DFT results

Calculations on trigonal CoCuSn2 in P-3m1, No. 164 with HSE06 yield a calculated electronic band gap of 0.00 eV.
Calculations on monoclinic Ag2ZnSnSe3S in Cm, No. 8 with evGW0@r2SCAN yield a calculated electronic band gap of 0.73 eV.
Calculations on Co2PdPt5 in I4/mmm (-1.2% uniaxial strain along [001]) with HISS yield a calculated electronic band gap of 0.00 eV.
With HSE06, we obtain for monoclinic La2AlNiO6 in C2/m, No. 12 a calculated electronic band gap of 2.22 eV.
Calculations on rhombohedral ordered Cd0.4Hg0.4Zn0.2Se in R3m, No. 160 (biaxially strained by +2.4% in the (10-10) plane) with PBEsol+D3(BJ) yield a calculated electronic band gap of 0.00 eV.
Calculations on CH5NO2 in Pc with HSE06+D3(BJ) yield a calculated electronic band gap of 6.90 eV.
With HSE06, we obtain for hexagonal CaPd2Ga3 in P6/mmm, No. 191 a calculated electronic band gap of 0.00 eV.
Calculations on Sn13C in I-4m2 with rVV10 yield a calculated electronic band gap of 0.00 eV.